Q: What does PBEsol + defect scattering theory give for interstitial O in Al3Sc (Pm-3m) (remark: not checked against measurements)?
A: The residual resistivity in the dilute limit is 15.4 μΩ cm per at.%.

Q: What does HSE06 hybrid DFT give for a platinum dopant on a gallium site (PtGa) in InGaZnO₄ (IGZO) (P2/m, No. 10) (Ga and Zn ordered in rows, charge +2, spin 1/2, about C1 symmetry, nucleus: O with 1 Pt at 1.91 Å, 1 Ga at 1.93 Å and 1 Zn at 2.11 Å, 1.91 Å from the atom with the most spin)?
A: The net p spin on the atom (in its PAW sphere) is 0.103 electrons.

Task: estimate the r2SCAN meta-GGA result for an O atom (bonded to 2 In and 2 Zn; 3.00 Å from the defect) at an O vacancy (charge +2; the missing O was bonded to 3 In and 2 Zn; nearest metals Zn at 2.2 Å, In at 2.4 Å, In at 2.4 Å, Zn at 2.4 Å and In at 2.6 Å) in amorphous oxide of In and Zn in the atomic ratio 1:2 (remark: not checked against measurements; a learned potential made the glass; without the cell's charged background, about 0.2 eV higher per unit of positive charge; with the core hole its sign may differ).
Answer: initial-state O 1s binding-energy shift (relative to its element's mean in the defect-free film) -0.11 eV and initial-state O 1s binding-energy shift (relative to the same atom without the defect) 0.10 eV

Task: estimate the harmonic transition-state theory on optB88-vdW//rev-vdW-DF2 result for the elementary step MoCl₅* → MoCl₄* + Cl* on NH-covered Mo(110) with 5.3 preadsorbed NH per nm² (slab cell with a surface area of 1.12 nm²) (remark: the same calculation in rev-vdW-DF2 missed its lab check on clean surfaces' barriers; the layer rearranges into a higher form than its reference, and a lower one may exist; may be too fast, as any rise to the separated fragments isn't counted; further bonds break past the saddle).
Answer: log10 of the reaction probability per collision from the gas (300 °C, if the layer doesn't block it) 0.0